Calculated properties

When the reaction HI* → H* + I* on Ni-terminated δ-Ni2Si(100) (axes b < a < c) precovered with 6.7 I per nm² (1.05 nm² cell) is calculated with RPBE//rev-vdW-DF2 (remark: the barrier may be too high, as the path starts above the reactants' lowest state; the saddle is mainly another motion than the bond's breaking), the reverse E<sub>a</sub> relative to isolated adsorbed products is 0.81 eV.
When an O atom (in O3Ru; bonded to Ru) of the adsorbed product of the step RuO4 → RuO3* + O* on bare Ir(111) (coverage 0.98 per nm²) is calculated with r²SCAN on r²SCAN+rVV10 geometries (remark: the product may have lower forms), the ground-state Bader charge of O is -0.60 e, the Bader charge of O with the core hole (hole charge included) is -0.50 e and the gain in QTAIM electron population of the adsorbate due to the core hole (exaggerates the charge transfer) is 0.93.
When an ordered monolayer of the carboxylic acid C7HF5O2 (R-COOH → RCOO* + H*, R = pentafluorophenyl, H* on a surface anion) on bare α-Al<sub>2</sub>O<sub>3</sub>(0001) slab (3.41 molecules per nm², 2 per cell) is calculated with rev-vdW-DF2 (remark: this kind of calculation missed its lab check; such changes were mostly too negative), the coating-induced work function change Δφ from the vacuum level shift under flat-band conditions is 0.07 eV.
When an O atom (bonded to 3 Ga at 1.83 to 1.92 Å) in amorphous In-Ga-Zn-O (In:Ga:Zn = 2:3:1) (defect-free, quenched sample 8) is calculated with r²SCAN with semicore states (remark: such values missed their lab check; a learned potential made the glass), the NQCC C_Q for ¹⁷O is 5.42 MHz.
When an additional boron atom in the amorphous TiN matrix (relaxed from the largest voids, mean over sites) is calculated with RPBE on r²SCAN geometries (remark: the same calculation in r2SCAN missed its lab check; a learned potential made the glass; some hops don't start from their lowest state; an estimate, as the glass settled further at some sites; single hops understate the barrier to diffusion), the solution energy at the transition state of the lowest-barrier hop (bulk B reference) is 1.57 eV.
When a Ga atom (neighbours O at 1.82, 1.83, 1.83 and 1.84 Å; nearest metal Ga at 2.83 Å; 2.02 Å from the defect) at an O vacancy (charge +2; the missing O was bonded to 3 Ga; nearest metals Ga at 2.0 Å, Ga at 2.0 Å, Ga at 2.3 Å, Ga at 2.8 Å and Ga at 3.0 Å) in a-In-Ga-O (cation ratio In:Ga = 1:5) is calculated with DFT (r2SCAN) (remark: such values missed their lab check; a learned potential made the glass), the nuclear quadrupole coupling constant C_Q of ⁷¹Ga is 23.6 MHz and the quadrupole asymmetry parameter η is 0.62.
We ran r²SCAN+rVV10 on CoSi<sub>2</sub>(111) with an Si-Co-Si surface trilayer, originally bare, with an adsorbed N density of 8.2 atoms nm⁻² (1.10 nm² cell) (remark: a rebuilt layer, which a real surface needn't reach; from a provisional projection) and found that its arithmetic mean of the N-Si ICOHP over added N atoms bonded to 3 Si is -7.58 eV and its ICOBI bond index of the N–Si bonds, averaged over added N with Si coordination number 3 is 0.79.
We ran r²SCAN+rVV10 on polar Pca2₁ HfO<sub>2</sub> containing Gd on 6.25% of cation sites together with compensating O-site vacancies on 1.56% of O sites ((111) film at -3% biaxial strain, one quasi-random Hf30Gd2O63 cell, uniform polarization reversal with oxygen crossing the cation planes, through Pbcm) and found that its mean anion displacement relative to the cations is 0.660 Å and its path-averaged effective charge of an anion is -2.03 e.
When a shorted metal-ferroelectric-metal structure of Pca2_1 ZrO<sub>2</sub>(001) with W(110) as top and bottom electrodes (8 cation planes thick, bcc W strained to fit the film, abrupt single-domain model, polarization counted from cubic fluorite, with 1/2 O removed and 1/2 F added for each outermost cation at its top interface, polarized toward the top interface) is calculated with PBEsol with a finer k-mesh on r²SCAN+rVV10 geometries (remark: not checked against measurements; includes any change in the interface's reconstruction), the energy change from the stoichiometric interface (relative to O2 and F2 at 0 K, uncorrected) is 0.36 eV per O replaced.
When a free-standing rutile (P42/mnm) TiO<sub>2</sub>(110) slab with 6 cation layers (2×1 cell, bare, doped with 1 Sr for Ti and 1 O vacancy per 38 Å² cell, dopants in the middle layers) is calculated with one-shot HSE06 on r²SCAN+rVV10 orbitals and geometries (remark: not checked against measurements), the solution energy (taking up rock-salt SrO and giving off rutile TiO2) is 0.889 eV per Sr.
When a surface Ti atom (bonded to 4 O and 2 F, and to O of the adsorbate; 1.5 Å below the adsorbate-free surface's top heavy atom) beside intact adsorbed MeOH on fluorinated rutile-type TiO<sub>2</sub>(110) with 5.2 F/nm² in on-top sites and 5.2 F/nm² in bridge sites (coverage 0.87 per nm²) is calculated with PBEsol ΔSCF on r²SCAN+rVV10 geometries (remark: its lab check passed, but had no case like this; one of several forms of this termination; the surface is metastable, as it has a lower form; its calibration, in a metal, may not carry over; less sure, as electrons probably drifted into a level that the hole pulls down; functionals disagree widely; less sure for a transition metal in a compound), the Ti 2p3/2 BE (vs. E<sub>vac</sub> of the adsorbate-free surface, one-point calibration to experiment) is 465.23 eV.
When [Au(NO<sub>3</sub>)(H<sub>2</sub>O)<sub>3</sub>]²⁺ + NO<sub>3</sub>⁻ = [Au(NO<sub>3</sub>)<sub>2</sub>(H<sub>2</sub>O)<sub>2</sub>]⁺ + H<sub>2</sub>O (aqueous) (ligand, in any protonation state: nitrate) is calculated with r²SCAN-D4/SMD//B3LYP-D4 with 12 explicit outer waters (remark: the same calculation in ωB97M-V/SMD missed its lab check; the method's mean absolute error on like measurements is 2.9 log units), the log10 of the association constant at 25 °C is 2.2.